DFT results

compound; system; theory; remark; result
Ru (10-10), bare; "MoCl5 adsorbed on a full inhibitor layer of (dimethylamino)trimethylsilane (bound by SiMe3(NMe2) → SiC5H14N* + ½ H2; 2.2 per nm²), supercell area 0.92 nm², p_gas = 10 Pa"; transition-state theory on rev-vdW-DF2//r²SCAN+rVV10; "not checked against measurements; its electronic state is in doubt; r2SCAN+rVV10's magnetism here may be an artefact; with estimated vibrations"; log₁₀ of the equilibrium fractional surface coverage of the undissociated molecule at 400 °C, reactions excluded 0.0
amorphous HfO2 with 6.7 OH per nm²; reaction O-H* + GaCl3 → O-GaCl2* + HCl, 1.19 nm² cell; r²SCAN+rVV10; "this method missed its lab check on barriers; a lower path may exist; one patch of a glass that a learned potential made; the products lie above the transition state; the saddle covers only an earlier part of the step"; ETS relative to the separated reactants -1.22 eV
bare TiN(100); "tricarbonyl(trimethylenemethane)ruthenium adsorbed on a full inhibitor layer of 1,3-dimethylimidazol-2-ylidene (bound by IMe → C5H7N2* + ½ H2; 3.4 per nm²), 1.78 nm² cell"; r²SCAN+rVV10; "not checked against measurements; its electronic state is in doubt"; non-dissociative adsorption energy (negative if bound) -0.72 eV
W (110), bare; "reaction C5H7N2* + H2 → IMe + H* at a full inhibitor layer of 1,3-dimethylimidazol-2-ylidene (bound by IMe → C5H7N2* + ½ H2; 3.4 per nm²), supercell area 1.48 nm², p_gas = 10 Pa"; transition-state theory on optB88-vdW//r²SCAN+rVV10; "r2SCAN+rVV10 missed its lab check on layers' densities and losses; the saddle may be that of another motion"; "activation energy for reaction out of the adsorbed state from the Arrhenius equation at 250 °C 0.45 eV; log10 of the first-order rate constant for reaction of the adsorbed species, in s⁻¹, at 250 °C 5.8; common logarithm of the rate coefficient for the reverse process (per second) at 250 °C 7.4; log10 of the probability of reaction per gas-surface collision at 250 °C -12.2"
bare Cu(111); "RuO4 adsorbed on a full inhibitor layer of butyltrihydroxysilane (bound by Si(nBu)(OH)3 → SiC4H11O3* + ½ H2; 5.4 per nm²), 1.48 nm² cell, gas at 10 Pa"; transition-state theory on rev-vdW-DF2//r²SCAN+rVV10; "not checked against measurements; the reference layer relaxed to a lower form; with estimated vibrations"; log₁₀ of the equilibrium fractional surface coverage of the undissociated molecule at 250 °C, reactions excluded -8.6
α-cristobalite SiO2(101) slab with 4.9 Si-H terminations per nm² of surface; tetrakis(ethylmethylamido)hafnium adsorbed, supercell area 1.63 nm², p_gas = 10 Pa; transition-state theory on rev-vdW-DF2//r²SCAN+rVV10; not checked against measurements; log₁₀ of the equilibrium fractional surface coverage of the undissociated molecule at 250 °C, reactions excluded -9.9
bare CoSi2(111), ending in a Si-Co-Si trilayer; "MoCl5 adsorbed on a full inhibitor layer of aniline (bound by aniline → C6H6N* + H*; 3.6 per nm²), less one molecule per cell,, 1.10 nm² cell"; r²SCAN+rVV10; -; "shortest Mo–N distance between the molecule and an inhibitor (Mo in the molecule, N in the inhibitor) 2.37 Å; minimum Cl(molecule)–Si(surface) distance 2.17 Å; z-position of the precursor Mo relative to the top heavy atom of the undisturbed layer -1.4 Å; q_Bader of the adsorbed molecule -1.39 e"
Si(100)(2×1) saturated with one OH/H pair per dimer (all OH on one side of the row); "reaction O-[C3H9Si]* + HfCl4 → O-HfCl3* + [C3H9Si]Cl at a full inhibitor layer of (dimethylamino)trimethylsilane (bound by SiMe3(NMe2) + H* → SiC3H9* + C2H7N; 3.4 per nm²), supercell area 1.18 nm², p_gas = 10 Pa"; transition-state theory on HSE06-D3(BJ)//r²SCAN+rVV10; "not checked against measurements; from a constrained structure, not a true saddle; the final products' energy is unknown; with estimated vibrations"; "log10 of the site-normalised net rate (s⁻¹) at 150 °C, parallel reactions not considered -36.6; log10 of the site-normalised net rate (s⁻¹) at 250 °C, parallel reactions not considered -29.8; log10 of the site-normalised net rate (s⁻¹) at 350 °C, parallel reactions not considered -25.2"
amorphous MoO3 with 4.1 OH per nm² (a model of molybdenum's native oxide), carrying the product of Mo(cht)(CO)3 → Mo(cht)(CO)2* + CO; H2 adsorbed, 1.46 nm² cell; optB88-vdW//r²SCAN+rVV10; "not checked against measurements; one patch of a glass that a learned potential made; the precursor's own reaction is doubtful; the reference surface relaxed to a lower form"; non-dissociative adsorption energy (negative if bound) -0.30 eV
β-Si3N4(0001) with 6.0 OH and 6.0 NH per nm², carrying the product of O-H* + Mo(PhEt)2 → O-Mo(PhEt)(PhEt·H)*; H2 adsorbed, supercell area 1.50 nm², p_gas = 10 Pa; transition-state theory on r²SCAN+rVV10; "not checked against measurements; the reference surface relaxed to a lower form; the slab has a lower form"; log₁₀ of the equilibrium fractional surface coverage of the undissociated molecule at 250 °C, reactions excluded -7.8
2×1-reconstructed Ge(100) with both atoms of each dimer terminated by one H apiece; reaction Ge-H* + MoOCl4 → Ge-(MoOCl4·H)*, in-plane cell area 1.28 nm²; r²SCAN+rVV10; not checked against measurements; reaction energy with the products still adsorbed, referenced to the separated reactants -0.16 eV